DFT results

According to PET-OMat-S (machine-learned potential), Ga2PAs [No. 156] has a C44 of 37.96 GPa, a Hill-averaged Poisson ratio of 0.235, an empirically predicted hardness H_V of 6.446 GPa, an aggregate compressional wave velocity V_P of 5.194 km/s, a polycrystalline shear wave velocity of 3.057 km/s and a Debye temperature derived from elastic moduli of 358.4 K.